crystal & symmetry & case & theory & remark & defect formation energy [eV] \\
\hline
cubic Yb2RuH6 & Fm-3m & neutral V_Yb defect, 36-atom cell, from the pure elements & SCAN+rVV10 & doubtful: it includes the strain energy of another functional's geometry & 7.8 \\
orthorhombic CsCuZnSe2 & Cmme & neutral V_Zn defect, 30-atom cell, from the pure elements & DFT (PBEsol) & - & 1.7 \\
Pd11Au4In9 & Cmmm & neutral Au interstitial, 48-atom cell, from the pure elements & r2SCAN meta-GGA & - & 1.6 \\
monoclinic ordered InAs0.8Sb0.2 & Cm & neutral In_i defect, 30-atom cell, from the pure elements & r2SCAN meta-GGA & doubtful & 2.5 \\
monoclinic In2GaP2As & Pm & neutral V_P defect (site 4 of 4), 24-atom cell, from the pure elements & HSE06 hybrid DFT & doubtful: it includes the strain energy of another functional's geometry & 2.9 \\
trigonal Mg3LaAl8 & P3 & neutral V_Al defect (site 1 of 4), 36-atom cell, from the pure elements & r²SCAN+SOC & - & 0.7 \\
orthorhombic Ru2PtCuAl2 & Cmmm & neutral Al_Cu defect, 24-atom cell, from the pure elements & r2SCAN meta-GGA & - & -2.6 \\
triclinic YRuAl11 & P-1 & neutral Y_Al defect (next to 10 Al), 26-atom cell, from the pure elements & PET-OMAD-S (machine-learned potential) & - & 0.5 \\
monoclinic Ag10In3SnSb2 & Pm & neutral V_In defect (next to 10 Ag and 2 Sb), 32-atom cell, from the pure elements & SevenNet-0 (machine-learned potential) & - & 0.6 \\
hexagonal GeSi5 & P-6m2 & neutral V_Si defect (site 2 of 5), 48-atom cell, Ge-rich & mBEEF & doubtful: it includes the strain energy of another functional's geometry & 3.0 \\
trigonal CdZn5S4Te2 & P3m1 & neutral V_Zn defect (site 5 of 5), 36-atom cell, from the pure elements & DFT (PBEsol) & - & 3.4 \\
tetragonal YScRuAg & P4mm & neutral B_i defect, 32-atom cell, from the pure elements & PET-OMat-S (machine-learned potential) & - & 0.4 \\
orthorhombic Cd6STe5 & C222 & neutral S_Te defect (site 1 of 3), 24-atom cell, from the pure elements & DFT (PBEsol) & doubtful: it relaxed to a cell whose proportions differ from the given one's by over 8% & -0.3 \\
orthorhombic ordered In0.5Ga0.5As & Pmm2 & neutral In_As defect (next to 4 Ga), 24-atom cell, from the pure elements & AM05 & doubtful: it includes the strain energy of another functional's geometry & 2.1 \\
hexagonal Hf5CuSb3 & P63/mcm & neutral Hf_Sb defect, 36-atom cell, from the pure elements & r²SCAN+D3(BJ)-ATM & doubtful: it includes the strain energy of another functional's geometry & 1.9 \\
MgRh2Si & P4/mmm & neutral Rh-on-Si antisite, 32-atom cell, from the pure elements & HSE06 hybrid DFT & doubtful: it includes the strain energy of another functional's geometry & 2.5 \\
Na2In2SiS6 & Cc & neutral In-on-Na antisite (5-fold site), 44-atom cell, from the pure elements & r2SCAN meta-GGA & - & 2.3 \\
trigonal Ti2Ru2NiAl & P3m1 & neutral Ni_Al defect, 36-atom cell, from the pure elements & DFT (PBEsol) & - & 1.2 \\
monoclinic Hf2Pt2Se5Te3 & Pm & neutral V_Pt defect (next to 3 Se and 3 Te), 24-atom cell, from the pure elements & DFT (PBEsol) & doubtful: it includes the strain energy of another functional's geometry & 2.1 \\
orthorhombic Ag2Cu3NiSn2 & Pmm2 & neutral Ni_Ag defect, 32-atom cell, from the pure elements & HSE06 hybrid DFT & doubtful: it includes the strain energy of another functional's geometry & -0.3 \\
tetragonal CaNiCuSi2 & I-4m2 & neutral N_i defect, 25-atom cell, from the pure elements & HSE06 hybrid DFT & doubtful: it includes the strain energy of another functional's geometry & -0.8 \\
Rh2ZnIn5 & P42/m & neutral In vacancy (2-fold site), 32-atom cell, from the pure elements & DFT (PBEsol) & - & 1.5 \\
Zr4FeCo & I422 & neutral Fe vacancy, 24-atom cell, from the pure elements & PET-OMat-S (machine-learned potential) & - & 1.5 \\
tetragonal Y2ScAlN4 & I-4 & neutral Sc_Y defect (site 1 of 2), 40-atom cell, from the pure elements & HSE06 hybrid DFT & doubtful: it includes the strain energy of another functional's geometry & -0.3 \\